Relaxed structures from a DFT study of Ti on Al's site at the threading screw (c-type) dislocation in AlN (P63mc)

They can include metastable forms and reference structures, such as a clean host or a free molecule. Learned potentials proposed many of the starting structures, and made any amorphous part.

The defect in the dipole's cell (Al335N336Ti, charge -1, net moment 2 μB), relaxed in r2SCAN:
672
Lattice="17.0646 -18.8737 2.4891 20.2065 18.8737 -2.4891 0 0 9.9566" pbc="T T T"
N 26.642 11.688 -1.413
N 17.38 11.664 -1.331
N 15.852 14.314 -1.328
N 20.458 11.69 -1.201
N 23.55 11.695 -1.231
N 18.905 14.404 -1.089
Al 14.232 9.884 -1.028
N 22.001 14.403 -1.039
Al 26.668 9.884 -0.871
Al 15.804 7.219 -0.827
Al 25.117 7.19 -0.752
Al 17.353 9.88 -0.766
Al 15.796 12.538 -0.824
N 20.438 17.107 -0.774
Al 18.904 7.187 -0.651
Al 20.453 9.886 -0.653
Al 23.559 9.888 -0.689
Al 25.114 12.579 -0.669
Al 17.353 4.501 -0.561
Al 22.012 7.186 -0.626
Al 18.894 12.583 -0.619
Al 22.003 12.584 -0.567
Al 20.461 4.492 -0.474
Al 23.58 4.486 -0.534
Al 17.322 15.264 -0.495
Al 20.44 15.276 -0.374
Al 18.912 1.806 -0.239
Al 22.029 1.801 -0.237
N 34.378 1.816 -0.217
N 4.909 4.504 -0.1
Al 1.793 0.883 0.106
Al 4.89 0.882 0.101
N 31.245 1.88 0.094
N 7.976 4.61 0.1
Al 14.124 -0.921 0.199
Al 26.57 -0.942 0.245
Al 35.953 0.88 0.164
N 9.332 2.07 0.176
N 32.85 4.54 0.234
Al 7.935 0.927 0.257
Al 32.788 0.896 0.322
N 9.596 7.199 0.4
Al 15.773 -3.577 0.494
Al 25.086 -3.601 0.5
Al 6.449 3.594 0.487
N 11.153 9.881 0.537
N 11.067 -4.494 0.606
N 29.776 -4.535 0.642
N 11.158 4.497 0.589
Al 29.663 -1.495 0.696
Al 11.063 1.5 0.674
N 29.719 4.519 0.684
Al 12.669 -3.523 0.827
Al 7.977 6.346 0.809
N 12.71 7.198 0.757
Al 26.601 -6.356 0.877
Al 28.075 -3.792 0.908
Al 31.327 3.559 0.93
Al 9.446 3.768 0.885
N 28.187 7.201 0.879
N 14.26 9.892 0.874
N 12.874 1.958 1.039
N 26.631 9.882 1.028
N 7.976 -4.482 1.063
N 31.465 -1.968 1.085
N 14.284 4.55 1.094
N 26.615 4.499 1.104
N 15.819 7.206 1.074
N 25.082 7.192 1.145
N 17.364 9.895 1.132
N 15.811 12.594 1.069
Al 11.132 -6.279 1.184
N 9.557 -1.736 1.23
N 28.185 1.766 1.194
Al 11.118 6.301 1.165
N 18.905 7.179 1.25
N 20.451 9.894 1.248
N 23.541 9.897 1.211
N 25.088 12.598 1.233
Al 9.572 -8.984 1.324
Al 29.738 -6.307 1.261
N 17.35 4.47 1.339
Al 29.78 6.29 1.287
N 21.997 7.183 1.276
Al 12.674 8.996 1.312
N 18.905 12.607 1.28
N 21.996 12.603 1.332
N 4.897 -4.474 1.354
N 20.448 4.47 1.427
N 23.546 4.474 1.369
N 17.342 15.314 1.394
Al 9.563 -3.617 1.519
N 6.423 -1.774 1.537
N 25.079 1.771 1.542
Al 28.207 3.619 1.543
Al 28.221 8.985 1.469
Al 14.222 11.692 1.464
N 20.442 15.303 1.524
Al 8.014 -6.298 1.557
Al 31.324 -3.683 1.618
N 15.775 1.746 1.576
Al 12.706 3.679 1.557
Al 14.239 6.342 1.572
Al 26.662 6.298 1.631
Al 15.788 9.006 1.617
N 3.341 -1.769 1.681
N 34.372 -1.752 1.679
N 18.887 1.765 1.662
N 21.994 1.766 1.664
Al 25.104 8.984 1.718
Al 17.335 11.691 1.747
Al 26.65 11.653 1.67
Al 15.727 14.41 1.726
Al 17.338 6.295 1.809
Al 18.894 8.987 1.798
Al 22.001 8.987 1.833
Al 23.55 11.684 1.847
Al 6.463 -3.609 1.924
Al 15.777 3.605 1.911
Al 25.117 3.602 1.941
Al 20.449 6.289 1.907
Al 23.557 6.289 1.853
Al 20.441 11.687 1.874
N 17.307 -0.931 1.987
N 20.427 -0.927 1.971
N 23.523 -0.937 1.993
N 1.789 0.924 2.007
N 4.894 0.93 2.007
Al 18.867 14.387 1.987
Al 21.991 14.379 2.038
Al 3.349 -3.6 2.086
N 14.1 -0.976 2.119
N 26.542 -0.947 2.105
Al 29.393 0.818 2.128
N 7.941 0.942 2.122
N 35.94 0.928 2.059
Al 18.891 3.598 2.068
Al 22.004 3.595 2.077
Al 7.874 -0.885 2.233
Al 10.664 -0.714 2.209
Al 14.143 0.946 2.185
Al 26.565 0.885 2.213
N 32.748 0.939 2.243
N 18.864 -14.376 2.344
N 18.875 -3.612 2.255
N 21.987 -3.617 2.266
Al 32.689 -0.996 2.323
Al 4.882 -0.911 2.347
Al 17.325 0.909 2.331
Al 23.546 0.905 2.334
Al 20.419 17.071 2.293
N 15.745 -14.369 2.444
N 20.43 -6.297 2.436
N 15.756 -3.616 2.39
N 25.095 -3.63 2.406
Al 1.782 -0.911 2.393
N 29.511 -0.908 2.389
Al 35.925 -0.914 2.404
Al 20.442 0.907 2.357
N 10.972 1.002 2.437
N 6.468 3.62 2.393
N 17.315 -11.685 2.524
N 20.424 -11.681 2.49
N 18.874 -8.989 2.523
N 17.322 -6.296 2.493
N 23.543 -6.309 2.526
N 23.52 -11.652 2.607
N 15.77 -8.993 2.639
N 21.979 -8.982 2.552
N 14.208 -11.661 2.705
N 25.098 -9.003 2.73
N 14.211 -6.332 2.695
N 12.639 -3.676 2.732
Al 15.747 -1.766 2.727
Al 18.876 -1.781 2.659
Al 21.982 -1.785 2.668
Al 3.341 1.78 2.688
N 9.55 3.695 2.745
N 8.022 6.323 2.709
N 26.644 -6.334 2.777
N 28.173 -3.7 2.762
Al 25.057 -1.791 2.779
Al 6.427 1.784 2.783
Al 34.372 1.753 2.822
N 31.301 3.701 2.828
Al 17.311 -15.297 2.893
Al 20.414 -15.297 2.866
N 12.645 -8.981 2.894
Al 20.433 -4.479 2.907
Al 18.873 -12.598 3.042
N 11.081 -11.664 3.006
Al 17.333 -4.476 2.966
Al 23.535 -4.488 2.985
Al 28.097 -1.839 2.993
Al 4.901 4.483 2.975
Al 14.208 -15.295 3.069
Al 15.772 -12.594 3.149
Al 21.967 -12.589 3.085
Al 20.426 -9.888 3.11
Al 18.884 -7.183 3.071
Al 21.977 -7.179 3.093
N 11.085 -6.295 3.086
Al 9.489 1.851 3.053
N 11.159 6.275 3.066
Al 17.333 -9.897 3.151
Al 23.513 -9.873 3.222
N 9.534 -8.981 3.223
Al 15.793 -7.199 3.198
N 29.771 -6.293 3.161
Al 14.245 -4.533 3.179
Al 7.973 4.522 3.231
N 29.737 6.309 3.187
N 12.712 8.969 3.212
Al 14.233 -9.881 3.335
Al 25.071 -7.201 3.27
Al 26.611 -4.521 3.263
Al 12.727 -1.953 3.316
Al 32.894 4.543 3.281
Al 12.676 -12.569 3.396
N 9.421 -3.721 3.388
Al 31.378 1.968 3.414
N 28.07 3.732 3.423
N 28.191 8.997 3.369
N 14.269 11.672 3.362
Al 26.633 -9.881 3.47
Al 12.681 -7.195 3.483
N 7.954 -6.325 3.458
N 31.301 -3.561 3.478
N 12.674 3.525 3.455
N 14.253 6.271 3.466
N 26.608 6.335 3.533
Al 9.565 7.192 3.471
N 15.811 8.974 3.515
Al 11.123 -9.887 3.631
Al 28.187 -7.191 3.574
N 25.08 8.998 3.618
Al 11.127 9.89 3.616
N 17.37 11.678 3.643
N 26.634 11.675 3.571
N 15.842 14.388 3.62
Al 11.101 -4.507 3.672
Al 29.728 -4.483 3.737
Al 11.075 4.496 3.686
Al 29.747 4.505 3.749
N 17.352 6.266 3.708
N 18.908 8.973 3.697
N 21.998 8.983 3.735
N 23.547 11.7 3.747
Al 9.566 -7.203 3.843
N 6.423 -3.575 3.834
N 10.961 -1.372 3.803
N 29.626 1.414 3.78
N 15.792 3.561 3.802
N 20.448 6.27 3.807
N 23.537 6.276 3.756
Al 12.665 7.191 3.846
N 20.456 11.691 3.776
N 25.076 3.573 3.852
Al 28.217 7.203 3.949
N 18.91 14.399 3.89
N 22.006 14.405 3.939
N 3.332 -3.572 3.986
N 18.892 3.57 3.966
N 21.988 3.568 3.977
Al 14.229 9.887 3.951
N 7.896 -0.869 4.079
N 14.136 0.867 4.1
N 26.57 0.86 4.069
Al 14.204 4.488 4.148
Al 15.78 7.191 4.15
Al 26.661 9.878 4.111
Al 15.791 12.582 4.124
Al 7.963 -4.592 4.179
Al 9.283 -2.053 4.213
N 4.871 -0.878 4.247
N 17.318 0.876 4.224
N 23.531 0.87 4.235
Al 27.963 2.045 4.224
Al 26.616 4.584 4.223
Al 25.093 7.216 4.229
Al 17.341 9.883 4.206
N 20.468 17.108 4.196
N 1.779 -0.88 4.291
N 32.714 -0.862 4.263
N 35.929 -0.874 4.294
N 20.436 0.877 4.256
Al 12.478 1.77 4.26
Al 18.89 7.186 4.325
Al 20.446 9.886 4.324
Al 23.551 9.896 4.29
Al 25.114 12.582 4.309
Al 4.893 -4.502 4.433
Al 17.322 4.492 4.414
Al 23.549 4.495 4.448
Al 21.998 7.19 4.354
Al 18.893 12.581 4.359
Al 22.001 12.586 4.411
Ti 30.765 -1.498 4.55
Al 20.442 4.493 4.504
Al 17.343 15.274 4.472
N 15.813 -1.822 4.622
N 18.903 -1.811 4.558
N 22.02 -1.813 4.569
N 3.368 1.807 4.588
Al 15.719 1.802 4.596
Al 20.45 15.276 4.598
Al 6.423 -1.809 4.673
N 25.167 -1.817 4.682
Al 34.313 -1.793 4.69
N 6.508 1.806 4.684
Al 18.875 1.804 4.732
Al 21.995 1.801 4.745
Al 25.093 1.795 4.666
N 34.424 1.825 4.721
N 17.308 -15.263 4.793
N 20.421 -15.264 4.767
N 20.449 -4.499 4.808
Al 3.332 -1.808 4.765
N 18.875 -12.58 4.943
N 17.338 -4.504 4.865
N 23.573 -4.505 4.888
N 28.377 -1.881 4.866
N 9.688 1.853 4.909
N 4.932 4.495 4.878
N 14.19 -15.263 4.965
N 15.76 -12.575 5.049
N 21.983 -12.573 4.986
N 20.436 -9.885 5.012
N 18.887 -7.194 4.972
N 21.998 -7.189 4.995
Al 20.46 -0.886 5.048
N 17.33 -9.895 5.051
N 23.543 -9.878 5.121
N 15.792 -7.222 5.097
N 14.271 -4.609 5.075
N 12.917 -2.069 5.148
Al 17.359 -0.882 5.059
Al 23.583 -0.886 5.079
Al 1.805 0.883 5.084
Al 4.923 0.879 5.089
Al 35.971 0.881 5.132
N 8.052 4.511 5.121
Al 17.295 -17.096 5.201
N 14.213 -9.869 5.234
N 25.113 -7.207 5.167
N 26.697 -4.522 5.156
Al 14.314 -0.926 5.225
Al 26.799 -0.936 5.17
Al 8.119 0.922 5.186
N 32.898 4.616 5.178
N 12.656 -12.527 5.288
Al 18.899 -3.577 5.334
Al 22.006 -3.581 5.343
Al 32.915 0.918 5.338
N 31.522 2.072 5.257
Al 18.866 -14.398 5.422
N 26.669 -9.893 5.369
N 12.651 -7.197 5.386
N 9.609 7.187 5.369
Al 15.763 -14.4 5.522
N 11.092 -9.878 5.531
N 28.239 -7.207 5.472
Al 20.441 -6.276 5.514
Al 15.8 -3.593 5.456
Al 25.116 -3.585 5.495
Al 6.472 3.577 5.481
N 11.156 9.871 5.515
Al 17.33 -11.698 5.602
Al 20.424 -11.689 5.568
Al 18.885 -8.986 5.6
Al 21.979 -8.977 5.633
Al 17.346 -6.284 5.568
Al 23.544 -6.28 5.609
N 11.09 -4.495 5.571
N 29.829 -4.499 5.646
N 11.178 4.495 5.579
Al 23.512 -11.672 5.694
Al 15.799 -8.998 5.719
N 9.538 -7.192 5.743
Al 11.186 -1.496 5.652
Al 29.817 1.356 5.719
N 29.724 4.522 5.652
N 12.706 7.183 5.743
Al 14.237 -11.669 5.78
Al 25.084 -8.988 5.809
Al 14.271 -6.343 5.788
Al 26.648 -6.294 5.848
Al 28.226 -3.537 5.837
Al 9.577 3.526 5.806
Al 8.016 6.29 5.779
Al 12.803 -3.766 5.861
N 28.184 7.217 5.85
N 14.263 9.873 5.85
Al 12.68 -8.989 5.971
N 9.374 -1.955 6.024
N 28.021 1.931 6.043
Al 31.416 3.758 5.963
N 14.272 4.482 6.031
N 15.814 7.182 6.046
N 26.642 9.905 6.01
N 15.849 12.534 6.025
Al 11.123 -11.676 6.09
Al 11.13 -6.296 6.15
N 7.964 -4.546 6.083
N 26.616 4.545 6.126
N 25.08 7.21 6.129
N 17.372 9.869 6.105
Al 29.746 -6.276 6.243
N 12.69 1.738 6.197
Al 11.115 6.281 6.155
N 18.908 7.173 6.226
N 20.456 9.89 6.226
N 23.544 9.905 6.19
N 25.101 12.609 6.208
Al 9.573 -8.988 6.3
N 4.897 -4.468 6.332
N 17.351 4.472 6.317
N 23.549 4.47 6.348
Al 29.774 6.308 6.253
N 21.999 7.182 6.255
Al 12.676 8.983 6.29
N 18.917 12.594 6.261
N 22.005 12.603 6.311
N 20.453 4.468 6.405
Al 28.226 8.999 6.448
Al 14.24 11.667 6.433
N 17.379 15.301 6.381
Al 9.542 -3.675 6.543
N 31.46 -1.704 6.515
N 15.823 1.773 6.5
Al 12.684 3.619 6.488
Al 14.233 6.298 6.526
N 20.466 15.302 6.498
Al 8.009 -6.338 6.559
Al 31.343 -3.585 6.572
N 34.472 -1.762 6.591
N 6.474 -1.745 6.569
N 25.118 1.739 6.565
N 18.905 1.767 6.634
N 22.011 1.762 6.647
Al 28.202 3.655 6.585
Al 26.661 6.332 6.63
Al 15.789 8.985 6.59
Al 26.673 11.688 6.648
N 3.363 -1.765 6.666
Al 25.11 9.001 6.7
Al 17.359 11.652 6.725
Al 15.841 14.279 6.737
Al 17.341 6.292 6.787
Al 23.562 6.289 6.832
Al 18.902 8.976 6.776
Al 22.007 8.986 6.812
Al 23.563 11.69 6.825
Al 6.47 -3.604 6.903
N 20.46 -0.927 6.949
Al 15.784 3.609 6.888
Al 25.126 3.593 6.92
Al 20.453 6.286 6.885
Al 20.454 11.681 6.854
N 17.355 -0.931 6.965
N 23.584 -0.939 6.973
N 1.814 0.926 6.985
N 4.937 0.931 6.985
N 35.977 0.934 7.04
Al 18.898 3.598 7.043
Al 18.903 14.374 6.967
Al 22.011 14.379 7.016
N 17.314 -17.063 7.101
Al 3.356 -3.598 7.067
N 26.801 -1.004 7.086
N 14.309 -0.94 7.09
N 8.145 0.976 7.107
Al 22.011 3.593 7.058
N 18.893 -3.612 7.235
N 22.006 -3.618 7.242
Al 8.106 -0.945 7.175
Al 11.575 0.725 7.177
Al 14.369 0.887 7.199
Al 26.743 0.917 7.171
N 32.911 0.961 7.212
N 18.875 -14.378 7.323
Al 4.924 -0.909 7.329
Al 33.024 -0.876 7.326
Al 30.282 -0.551 7.3
Al 17.363 0.911 7.305
Al 20.461 0.907 7.336
Al 23.577 0.902 7.321
Al 20.467 17.065 7.282
N 15.76 -14.364 7.422
N 20.44 -6.299 7.414
N 15.78 -3.619 7.362
N 25.125 -3.632 7.389
N 11.282 -0.992 7.408
Al 1.81 -0.909 7.371
Al 35.991 -0.91 7.38
N 6.489 3.615 7.377
N 17.324 -11.682 7.502
N 20.434 -11.686 7.47
N 18.881 -8.99 7.501
N 21.99 -8.99 7.532
N 17.332 -6.299 7.469
N 23.553 -6.307 7.508
N 23.544 -11.682 7.59
N 15.778 -8.985 7.619
Al 18.906 -1.781 7.64
Al 22.017 -1.786 7.642
N 14.224 -11.637 7.679
N 25.104 -9.01 7.705
N 14.227 -6.319 7.689
N 26.663 -6.347 7.737
N 12.698 -3.691 7.721
N 28.243 -3.691 7.741
Al 15.821 -1.783 7.748
Al 25.151 -1.779 7.712
N 29.823 1.152 7.673
Al 3.368 1.78 7.662
Al 6.498 1.766 7.718
N 9.606 3.677 7.711
N 8.034 6.331 7.671
Al 20.428 -15.298 7.844
Al 34.439 1.793 7.84
N 31.343 3.739 7.83
Al 17.321 -15.296 7.871
N 12.649 -8.972 7.872
Al 17.348 -4.482 7.941
Al 20.447 -4.48 7.885
Al 14.219 -15.28 8.032
Al 18.879 -12.599 8.021
N 11.089 -11.652 7.992
Al 18.891 -7.185 8.049
Al 23.551 -4.483 7.967
Al 12.758 -1.845 8.024
Al 4.912 4.476 7.956
Al 15.78 -12.587 8.124
Al 21.978 -12.599 8.066
Al 17.339 -9.894 8.131
Al 20.432 -9.892 8.089
Al 21.986 -7.183 8.072
N 11.09 -6.27 8.051
N 29.783 -6.322 8.142
N 11.162 6.294 8.057
Al 23.526 -9.891 8.198
N 9.538 -8.962 8.201
Al 15.804 -7.194 8.185
Al 25.082 -7.206 8.239
Al 14.275 -4.517 8.206
Al 26.64 -4.538 8.197
Al 31.385 1.912 8.19
Al 8 4.533 8.16
N 29.739 6.306 8.153
N 12.713 8.976 8.19
Al 14.241 -9.866 8.315
Al 28.189 -1.957 8.306
Al 9.516 1.955 8.299
Al 32.923 4.546 8.301
N 28.194 8.991 8.348
N 14.27 11.663 8.334
Al 12.705 -12.525 8.38
Al 26.635 -9.895 8.445
N 31.442 -3.75 8.448
N 9.574 -3.519 8.441
N 12.825 3.722 8.358
N 14.293 6.324 8.427
Al 12.684 -7.184 8.457
N 7.995 -6.267 8.454
N 28.213 3.559 8.48
N 26.645 6.286 8.524
Al 9.566 7.192 8.454
N 15.824 8.988 8.491
Al 11.125 -9.873 8.612
Al 28.19 -7.204 8.553
Al 11.146 4.508 8.645
N 25.094 8.986 8.597
Al 11.122 9.878 8.595
Al 11.174 -4.49 8.668
Al 29.777 -4.53 8.708
Al 29.805 4.517 8.748
N 17.366 6.274 8.689
N 23.551 6.268 8.731
N 18.917 8.97 8.677
N 22.004 8.98 8.713
Al 9.583 -7.183 8.834
N 6.456 -3.56 8.794
N 29.9 -1.33 8.829
N 11.283 1.376 8.777
N 15.823 3.575 8.798
N 25.106 3.558 8.812
N 20.46 6.269 8.785
Al 12.681 7.202 8.812
N 18.913 3.57 8.943
Al 28.229 7.196 8.938
N 3.356 -3.571 8.966
N 14.347 0.869 9.046
N 22.009 3.568 8.957
Al 8.044 -4.485 9.137
N 8.113 -0.865 9.09
N 26.75 0.845 9.078
Al 14.284 4.592 9.146
Al 31.574 -2.045 9.217
N 4.93 -0.876 9.222
N 32.984 -0.854 9.168
N 17.373 0.877 9.204
N 20.463 0.878 9.235
N 23.578 0.871 9.214
Al 28.455 1.749 9.174
Al 12.962 2.054 9.183
Al 26.69 4.489 9.176
Al 9.771 -1.768 9.252
N 1.814 -0.88 9.27
N 35.995 -0.879 9.282
Al 4.926 -4.491 9.408
N 18.872 -1.809 9.54
N 21.983 -1.816 9.54
Al 6.529 -1.802 9.589
N 15.735 -1.806 9.649
N 25.064 -1.838 9.604
N 3.345 1.81 9.561
N 6.434 1.823 9.614
Al 15.822 1.809 9.636
Al 25.19 1.79 9.594
N 20.433 -15.263 9.743
Al 3.375 -1.806 9.736
Al 34.438 -1.809 9.738
N 17.321 -15.259 9.772
N 17.311 -4.496 9.844
N 20.431 -4.499 9.785
N 14.212 -15.243 9.937
N 18.877 -12.577 9.921
N 23.542 -4.515 9.866
N 12.553 -1.853 9.881
N 15.765 -12.564 10.025
N 21.986 -12.58 9.966
N 17.323 -9.884 10.031
N 20.431 -9.886 9.99
N 18.875 -7.19 9.951
N 21.985 -7.194 9.971
Al 17.32 -0.88 10.048
Al 20.436 -0.886 10.026
Al 23.532 -0.89 10.044
N 23.534 -9.889 10.095
N 15.767 -7.191 10.082
N 25.083 -7.241 10.138
N 26.6 -4.638 10.09
N 14.191 -4.51 10.097
N 27.944 -2.113 10.134
Al 17.322 -17.09 10.181
N 14.211 -9.861 10.214
N 12.669 -12.525 10.278
N 26.663 -9.898 10.348
Al 18.881 -3.576 10.312
Al 21.986 -3.581 10.321
Al 18.876 -14.395 10.4
N 12.637 -7.186 10.355
Al 15.778 -14.385 10.498
Al 20.426 -11.69 10.546
N 11.092 -9.873 10.509
N 28.22 -7.223 10.456
Al 20.431 -6.276 10.492
Al 17.332 -11.689 10.581
Al 18.881 -8.982 10.579
Al 21.974 -8.98 10.608
Al 17.334 -6.275 10.55
Al 23.53 -6.29 10.581
Al 23.515 -11.678 10.663
Al 15.789 -8.979 10.699
N 9.541 -7.184 10.731
Al 14.244 -11.66 10.765
Al 25.07 -9.007 10.786
Al 14.231 -6.289 10.76
Al 12.678 -8.977 10.95
Al 11.126 -11.672 11.063
N 17.299 -17.063 12.081
